When AgGdOS in P4/nmm, #129 is calculated with DFT (PBEsol), the net magnetic moment μ is 1.75 Bohr magnetons per atom.
When IrZrSi in Pnma, #62 (on the lattice of NbIrSi) is calculated with PET-MAD-S 1.6 (machine-learned potential), the compression modulus is 248 GPa.
We ran DD-PBE0 on C18H10Te2 in P21/c and found that its calculated bandgap energy is 3.34 eV.
We ran GW (G0W0 from r2SCAN) on Bi₂Sb₄SeTe₈ in Cm, #8 and found that its calculated bandgap energy is 0.57 eV.
When Ti3PtS4Te4 in P2/m is calculated with v2-sregTM, the electronic DOS in a window of about ±0.4 eV centered on the Fermi energy is 0.461 states/eV per atom.
We ran HSE06+D3 on W₃S₂Se₄ in P3m1, #156 (+1.5% uniaxial strain along [11-20], other dimensions held) and found that its calculated Eg^dir is 1.138 eV, its harmonic mean of the directional hole effective masses is 0.793 m₀, its strain energy is 2.495 meV/atom and its longitudinal stress in uniaxial tension (+) or compression (−) is 3.178 GPa.
When LiLa2O3H in Immm (+3% shear strain between [100] and [010]) is calculated with DFT (PBEsol), the harmonic mean of the directional hole effective masses is 0.902 m₀, the strain energy is 2.208 meV/atom and the shear stress τ is 1.957 GPa.
We ran r2SCAN+D4 on GaCaAsO in P6₃mc, #186 and found that its lowest optical phonon frequency at Γ (imaginary shown as negative) is 59.42 cm-1, its mean clamped-ion dielectric constant is 6.891 and its orientationally averaged refractive index in the long-wavelength limit is 2.625.
When VIr4Co3 in I4/mmm is calculated with r2SCAN meta-GGA (remark: doubtful), the C13 is 142.9 GPa, the C33 is 273.4 GPa, the C44 is 193.8 GPa, the max. atomic spin moment ms is 2.066 Bohr magnetons, the Poisson's ratio (Voigt–Reuss–Hill average) is 0.217 and the longitudinal wave velocity of the polycrystalline aggregate is 5.024 km/s.
We ran r2SCAN+rVV10 on Sr2NiSO6 in I4/m (remark: doubtful: it includes the strain energy of another functional's geometry) and found that its formation energy from the elements is -2.06 eV per atom.
We ran DFT (PBEsol) on Li₃Mn₂Au₄ in C2/m, #12 and found that its Mn-site bond length averaged over the 12 nearest neighbours is 2.778 Å.
When RuRhCo6 in Pmm2 is calculated with DFT (PBEsol), the V/N is 11.2 Å³/atom.
We ran PET-OMat-S (machine-learned potential) on Ni₂RuWGe₂ in P4mm, #99 and found that its V/N is 13.6 Å³/atom.
When Ge₃SiC in Ima2, #46 is calculated with vdW-DF3-opt1, the electronic DOS in a window of about ±0.2 eV centered on the Fermi energy is 0.102 states/eV per atom.
We ran r2SCAN meta-GGA on PtCoNi2Al4 in Amm2 and found that its formation energy from the elements is -0.74 eV per atom.
When Pt₈Nb₃Hf in Immm, #71 is calculated with DFT (PBEsol), the electronic DOS in a window of about ±0.4 eV centered on the Fermi energy is 0.416 states/eV per atom, the Hill-averaged shear modulus GH is 77.13 GPa, the VRH Young's modulus is 209.8 GPa, the Poisson's ratio (Voigt–Reuss–Hill average) is 0.360, the longitudinal wave velocity of the polycrystalline aggregate is 4.521 km/s and the transverse elastic wave velocity in the polycrystal is 2.114 km/s.